Simulation summary

Within PBEsol on rescaled r2SCAN geometries, a freestanding 0.45-nm-thick (101)-oriented thin film of HfAl₃ [I4/mmm] (D0_22, 5-layer slab, both surfaces Al-terminated, cleavage plane 0.90 Å above the next Al plane, T = 300 K, transport along [010]) (remark: not checked against measurements) is found to have a ballistic conductance per width G/W at -0.2 eV relative to the Fermi level of 3.24 G₀/nm, a ballistic conductance per width G/W at -0.1 eV relative to the Fermi level of 3.57 G₀/nm, a ballistic conductance per width G/W at +0.1 eV relative to the Fermi level of 5.51 G₀/nm and a ballistic conductance per width G/W at +0.2 eV relative to the Fermi level of 5.56 G₀/nm.
A freestanding 1.13-nm-thick (112)-oriented thin film of NbAs [I4₁md] (10-atomic-layer slab with inequivalent surfaces, ordered O overlayer adsorbed on the Nb-terminated top at a coverage of 3.2 atoms nm⁻², current in the [11̄0] direction at 300 K) was studied in r2SCAN meta-GGA (remark: not checked against measurements; magnetic here, unlike the bulk, perhaps spuriously; functionals differ widely on its moments; very sensitive to the Fermi level), where its ballistic conductance per width G/W at -0.2 eV relative to the Fermi level equals 1.72 G₀/nm, its ballistic conductance per width G/W at -0.1 eV relative to the Fermi level equals 1.18 G₀/nm, its ballistic conductance per width G/W at +0.1 eV relative to the Fermi level equals 1.86 G₀/nm and its ballistic conductance per width G/W at +0.2 eV relative to the Fermi level equals 3.12 G₀/nm.
Within r2SCAN meta-GGA, a freestanding 1.84-nm-thick (001)-oriented thin film of PdSi [Pnma] (atomic layers: 24, termination: Si on Pd (both faces), unrelaxed first interlayer spacing: 0.73 Å, temperature: 300 K, current direction: [100]) (remark: not checked against measurements) is found to have a conductance per unit width in the ballistic limit of 10.3 G₀/nm, an area-specific ballistic conductance G_bal/A of 0.433 ×10¹⁵ S/m², a Sharvin conductance per unit area relative to the bulk value of 0.715 and a conductivity relative to bulk at the same constant relaxation time of 0.569.
Within PBEsol on rescaled r2SCAN geometries, a freestanding 1.24-nm-thick (111)-oriented thin film of TiSi₂ [Fddd] (cell setting a shortest and c longest, 20 layers thick, Si termination top and bottom with the cut 0.28 Å above the next Si layer, ordered adsorbed Cl at 4.4 nm⁻² on the top side only, 300 K, current flowing along [11̄0]) (remark: not checked against measurements) is found to have a ballistic conductance per width G/W at -0.2 eV relative to the Fermi level of 6.81 G₀/nm, a ballistic conductance per width G/W at -0.1 eV relative to the Fermi level of 6.85 G₀/nm, a ballistic conductance per width G/W at +0.1 eV relative to the Fermi level of 6.24 G₀/nm and a ballistic conductance per width G/W at +0.2 eV relative to the Fermi level of 5.84 G₀/nm.
Within r2SCAN meta-GGA, a freestanding 1.22-nm-thick (100)-oriented thin film of AlPt [P2₁3] (10 at. layers, each face Al/Pt-term. and cut 0.92 Å above next Al/Pt layer, ordered F(ads) on top face, 4.2 at./nm², T = 300 K, I ∥ higher-conductance in-plane <100>) (remark: not checked against measurements) is found to have a ballistic conductance per width G/W at -0.2 eV relative to the Fermi level of 5.26 G₀/nm, a ballistic conductance per width G/W at -0.1 eV relative to the Fermi level of 3.63 G₀/nm, a ballistic conductance per width G/W at +0.1 eV relative to the Fermi level of 4.39 G₀/nm and a ballistic conductance per width G/W at +0.2 eV relative to the Fermi level of 4.42 G₀/nm.
A freestanding 1.31-nm-thick (110)-oriented thin film of Al₃Ru₂ [I4/mmm] (number of atomic layers: 6, T: 300 K, transport axis: [11̄1̄]) was studied in PBEsol on rescaled r2SCAN geometries (remark: not checked against measurements), where its conductance per unit width in the ballistic limit equals 7.01 G₀/nm, its area-specific ballistic conductance G_bal/A equals 0.417 ×10¹⁵ S/m², its Sharvin conductance per unit area relative to the bulk value equals 1.26 and its conductivity relative to bulk at the same constant relaxation time equals 0.894.
A freestanding 3.1-nm-thick (0001)-oriented thin film of Al₃Pd₂ [P3̄m1] (atomic layers: 30, termination: Al on Pd (both faces), unrelaxed first interlayer spacing: 1.02 Å, temperature: 300 K, current direction: [11̄00]) was studied in r2SCAN meta-GGA (remark: not checked against measurements), where its conductance per unit width in the ballistic limit equals 21.0 G₀/nm, its area-specific ballistic conductance G_bal/A equals 0.525 ×10¹⁵ S/m², its Sharvin conductance per unit area relative to the bulk value equals 0.958 and its conductivity relative to bulk at the same constant relaxation time equals 0.906.
A freestanding 2.8-nm-thick (001)-oriented thin film of ZrAl₃ [I4/mmm] (D0₂₃-type film of 19 atomic planes, Al termination on both sides, surface cut 2.14 Å above the first Al/Zr plane beneath, T = 300 K, I ∥ [110]) was studied in r2SCAN meta-GGA (remark: not checked against measurements), where its conductance per unit width in the ballistic limit equals 16.3 G₀/nm, its area-specific ballistic conductance G_bal/A equals 0.450 ×10¹⁵ S/m², its Sharvin conductance per unit area relative to the bulk value equals 1.05 and its conductivity relative to bulk at the same constant relaxation time equals 0.959.
Within r2SCAN meta-GGA, a freestanding 1.79-nm-thick (001)-oriented thin film of PtSi [Pnma] (atomic layers: 24, termination: Si on Pt (both faces), unrelaxed first interlayer spacing: 0.66 Å, temperature: 300 K, current direction: [100]) (remark: not checked against measurements) is found to have a conductance per unit width in the ballistic limit of 7.95 G₀/nm, an area-specific ballistic conductance G_bal/A of 0.345 ×10¹⁵ S/m², a Sharvin conductance per unit area relative to the bulk value of 0.756 and a conductivity relative to bulk at the same constant relaxation time of 0.623.
Within PBEsol on rescaled r2SCAN geometries, a freestanding 0.69-nm-thick (111)-oriented thin film of Al [Fm3̄m] (number of atomic layers: 3, T: 300 K, transport axis: [12̄1]) (remark: not checked against measurements) is found to have a ballistic conductance per width G/W at -0.1 eV relative to the Fermi level of 11.6 G₀/nm.
Within r2SCAN meta-GGA, a freestanding 1.91-nm-thick (100)-oriented thin film of OsSi [Pm3̄m] (thickness 13 atomic layers, two Si-terminated surfaces, T = 300 K, I ∥ [010]) (remark: not checked against measurements; magnetic here, unlike the bulk, perhaps spuriously; functionals differ widely on its moments; another spin state competes) is found to have a conductance per unit width in the ballistic limit of 13.4 G₀/nm, an area-specific ballistic conductance G_bal/A of 0.542 ×10¹⁵ S/m², a Sharvin conductance per unit area relative to the bulk value of 1.25, a conductivity relative to bulk at the same constant relaxation time of 0.695 and a percentage of ballistic conductance from the spin channel that dominates transport of 50 %.
A freestanding 0.42-nm-thick (101̄0)-oriented thin film of Al₃Ni₂ [P3̄m1] (thickness 4 atomic layers, two Al-terminated surfaces, T = 300 K, I ∥ [0001]) was studied in r2SCAN meta-GGA (remark: not checked against measurements; very sensitive to the Fermi level), where its ballistic conductance per width G/W at -0.2 eV relative to the Fermi level equals 0.718 G₀/nm, its ballistic conductance per width G/W at -0.1 eV relative to the Fermi level equals 0.500 G₀/nm, its ballistic conductance per width G/W at +0.1 eV relative to the Fermi level equals 1.28 G₀/nm and its ballistic conductance per width G/W at +0.2 eV relative to the Fermi level equals 1.78 G₀/nm.
A freestanding 1.09-nm-thick (112)-oriented thin film of NbP [I4₁md] (10-atomic-layer slab with inequivalent surfaces, ordered N overlayer adsorbed on the Nb-terminated top at a coverage of 3.4 atoms nm⁻², current in the [111̄] direction at 300 K) was studied in r2SCAN meta-GGA (remark: not checked against measurements; magnetic here, unlike the bulk, perhaps spuriously; functionals differ widely on its moments), where its conductance per unit width in the ballistic limit equals 2.30 G₀/nm, its area-specific ballistic conductance G_bal/A equals 0.163 ×10¹⁵ S/m², its Sharvin conductance per unit area relative to the bulk value equals 4.61, its conductivity relative to bulk at the same constant relaxation time equals 2.63, its majority-spin fraction of the ballistic conductance equals 54 % and its ballistic conductance relative to the clean film along the same crystal direction equals 0.771.
A freestanding 0.84-nm-thick (110)-oriented thin film of ZrSi₂ [Cmcm] (14 atomic layers, symmetric Si termination, as-cut d12 = 0.37 Å to the subsurface Si layer, T = 300 K, I ∥ [11̄0]) was studied in PBEsol on rescaled r2SCAN geometries (remark: not checked against measurements), where its ballistic conductance per width G/W at -0.2 eV relative to the Fermi level equals 3.34 G₀/nm, its ballistic conductance per width G/W at -0.1 eV relative to the Fermi level equals 3.38 G₀/nm, its ballistic conductance per width G/W at +0.1 eV relative to the Fermi level equals 2.72 G₀/nm and its ballistic conductance per width G/W at +0.2 eV relative to the Fermi level equals 2.14 G₀/nm.
Within r2SCAN meta-GGA, a free-standing 0.71 nm thick (111) film of Au [Fm-3m] (3 atomic layers, with 6.8 F atoms/nm² adsorbed in an ordered layer on the top face, 300 K, current along [1-21]) (remark: not checked against measurements) is found to have a conductance per unit width in the ballistic limit of 6.68 G₀/nm, an area-specific ballistic conductance G_bal/A of 0.724 ×10¹⁵ S/m², a Sharvin conductance per unit area relative to the bulk value of 0.836, a conductivity relative to bulk at the same constant relaxation time of 0.705 and a ballistic conductance relative to the clean film along the same crystal direction of 0.805.
Within PBEsol on rescaled r2SCAN geometries, a freestanding 0.65-nm-thick (0001)-oriented thin film of Os [P6₃/mmc] (slab of 3 atomic layers, ordered Cl adlayer (7.7 atoms/nm²) on the top surface, 300 K, transport along [11̄00]) (remark: not checked against measurements; the adsorbed atoms are so close that they probably repel and overlap) is found to have a ballistic conductance per width G/W at -0.2 eV relative to the Fermi level of 10.9 G₀/nm, a ballistic conductance per width G/W at -0.1 eV relative to the Fermi level of 10.6 G₀/nm, a ballistic conductance per width G/W at +0.1 eV relative to the Fermi level of 10.1 G₀/nm and a ballistic conductance per width G/W at +0.2 eV relative to the Fermi level of 10.1 G₀/nm.
Within PBEsol on rescaled r2SCAN geometries, a free-standing 1.7 nm thick (010) film of HfSi2 [Cmcm] (11 atomic layers, both faces Si-terminated and cut 2.10 Å above the next Hf layer, 300 K, current along [100]) (remark: not checked against measurements) is found to have a conductance per unit width in the ballistic limit of 12.2 G₀/nm, an area-specific ballistic conductance G_bal/A of 0.557 ×10¹⁵ S/m², a Sharvin conductance per unit area relative to the bulk value of 1.49 and a conductivity relative to bulk at the same constant relaxation time of 1.29.
Within RPBE on rescaled r2SCAN geometries, a free-standing 5.06 nm thick (110) film of NiAl [Pm-3m] (25 atomic layers, 300 K, current along [1-10]) (remark: not checked against measurements) is found to have a ballistic conductance per width G/W at -0.2 eV relative to the Fermi level of 55.9 G₀/nm, a ballistic conductance per width G/W at -0.1 eV relative to the Fermi level of 56.9 G₀/nm, a ballistic conductance per width G/W at +0.1 eV relative to the Fermi level of 58.0 G₀/nm and a ballistic conductance per width G/W at +0.2 eV relative to the Fermi level of 58.1 G₀/nm.
A freestanding 1.12-nm-thick (110)-oriented thin film of Mo₃Si [Pm3̄n] (thickness 13 atomic layers, two Si-terminated surfaces, T = 300 K, I ∥ [001]) was studied in PBEsol + non-self-consistent spin-orbit coupling on rescaled r2SCAN geometries (remark: not checked against measurements), where its ballistic conductance per width G/W at -0.2 eV relative to the Fermi level equals 6.81 G₀/nm, its ballistic conductance per width G/W at -0.1 eV relative to the Fermi level equals 6.81 G₀/nm, its ballistic conductance per width G/W at +0.1 eV relative to the Fermi level equals 9.42 G₀/nm and its ballistic conductance per width G/W at +0.2 eV relative to the Fermi level equals 9.45 G₀/nm.
Within RPBE on rescaled r2SCAN geometries, a free-standing 1.06 nm thick (100) film of TiN [Fm-3m] (5 atomic layers, with 5.6 H atoms/nm² adsorbed in an ordered layer on the top face, 300 K, current along [011]) (remark: not checked against measurements) is found to have a ballistic conductance per width G/W at -0.2 eV relative to the Fermi level of 13.1 G₀/nm, a ballistic conductance per width G/W at -0.1 eV relative to the Fermi level of 14.1 G₀/nm, a ballistic conductance per width G/W at +0.1 eV relative to the Fermi level of 16.5 G₀/nm and a ballistic conductance per width G/W at +0.2 eV relative to the Fermi level of 16.8 G₀/nm.
Within r2SCAN meta-GGA, a freestanding 1.07-nm-thick (101̄1)-oriented thin film of VSi₂ [P6₂22] (23 atomic layers, symmetric Si termination, as-cut d12 = 0.60 Å to the subsurface Si layer, T = 300 K, I ∥ [112̄3̄]) (remark: not checked against measurements; magnetic here, unlike the bulk, perhaps spuriously; functionals differ widely on its moments) is found to have a conductance per unit width in the ballistic limit of 3.29 G₀/nm, an area-specific ballistic conductance G_bal/A of 0.237 ×10¹⁵ S/m², a Sharvin conductance per unit area relative to the bulk value of 0.540, a conductivity relative to bulk at the same constant relaxation time of 0.272 and a majority-spin fraction of the ballistic conductance of 44 %.
Within PBEsol + non-self-consistent spin-orbit coupling on rescaled r2SCAN geometries, a free-standing 3.95 nm thick (111) film of Rh [Fm-3m] (18 atomic layers, 300 K, current along [10-1]) (remark: not checked against measurements; functionals differ widely on its moments) is found to have a ballistic conductance per width G/W at -0.2 eV relative to the Fermi level of 96.6 G₀/nm, a ballistic conductance per width G/W at -0.1 eV relative to the Fermi level of 93.9 G₀/nm, a ballistic conductance per width G/W at +0.1 eV relative to the Fermi level of 93.6 G₀/nm and a ballistic conductance per width G/W at +0.2 eV relative to the Fermi level of 94.4 G₀/nm.
A freestanding 2.25-nm-thick (100)-oriented thin film of HfN [Fm3̄m] (number of atomic layers: 10, T: 300 K, transport axis: [001]) was studied in PBEsol + non-self-consistent spin-orbit coupling on rescaled r2SCAN geometries (remark: not checked against measurements), where its ballistic conductance per width G/W at -0.2 eV relative to the Fermi level equals 26.2 G₀/nm, its ballistic conductance per width G/W at -0.1 eV relative to the Fermi level equals 26.4 G₀/nm, its ballistic conductance per width G/W at +0.1 eV relative to the Fermi level equals 27.7 G₀/nm and its ballistic conductance per width G/W at +0.2 eV relative to the Fermi level equals 27.6 G₀/nm.
A free-standing 1.88 nm thick (001) film of IrSi [Pnma] (24 atomic layers, both faces Si-terminated and cut 0.89 Å above the next Ir layer, 300 K, current along [010]) was studied in RPBE on rescaled r2SCAN geometries (remark: not checked against measurements), where its conductance per unit width in the ballistic limit equals 15.1 G₀/nm, its area-specific ballistic conductance G_bal/A equals 0.615 ×10¹⁵ S/m², its Sharvin conductance per unit area relative to the bulk value equals 0.910 and its conductivity relative to bulk at the same constant relaxation time equals 0.747.